DFT results

Calculations on the reaction [C2H5O]* + MoCl5 → Cl* + [C2H5O]MoCl4 at a full inhibitor layer of ethanol (bound by EtOH + OH* → C2H5O* + H2O; 3.4 per nm²), less one molecule per cell, on amorphous WO3 with 4.1 OH/nm² (model of the native oxide on W) (1.46 nm² cell) with r²SCAN+rVV10 (remark: not checked against measurements; one patch of a glass that a learned potential made) yield a reaction energy before product desorption, relative to the separated reactants of -0.72 eV and a net reaction energy with reactants and products at infinite separation of 0.07 eV.

Calculations on the reaction [C6H6N]* + Hf(OiPr)4 → OiPr* + [C6H6N]Hf(OiPr)3 (Hf(OiPr)4 = tetraisopropoxohafnium) at a full inhibitor layer of aniline (bound by aniline + OH* → C6H6N* + H2O; 4.2 per nm²) on amorphous HfO2 with 6.7×10¹⁴ OH/cm² (1.19 nm² cell) with rev-vdW-DF2//r²SCAN+rVV10 (remark: not checked against measurements; crowded by its periodic images; from a constrained structure, not a true saddle; one patch of a glass that a learned potential made) yield a ΔE‡ (from the adsorbed state) of 1.85 eV.

Calculations on MoOCl4 adsorbed on α-cristobalite SiO2(101) slab terminated with OCH3 at 4.9 groups/nm² (1.63 nm² cell, gas at 10 Pa) with transition-state theory on r²SCAN+rVV10 (remark: not checked against measurements) yield a log10 of the equilibrium fractional coverage by the intact molecule at 250 °C, ignoring reactions of -7.2.

Calculations on MoCl5 adsorbed on a full inhibitor layer of phenol (bound by phenol → C6H5O* + H*; 1.7 per nm²) on amorphous Si3N4 with 4.3 NH2 and 4.3 NH per nm² (1.16 nm² cell) with transition-state theory on optB88-vdW//r²SCAN+rVV10 (remark: not checked against measurements; one patch of a glass that a learned potential made; the slab has a lower form; with estimated vibrations) yield an Arrhenius E_des for intact molecular desorption at 400 °C of 1.68 eV, a lg(k_des/s⁻¹), molecular desorption, T = 250 °C of 3.0, a lg(k_des/s⁻¹), molecular desorption, T = 400 °C of 6.7 and a lg(k_des/s⁻¹), molecular desorption, T = 550 °C of 8.9.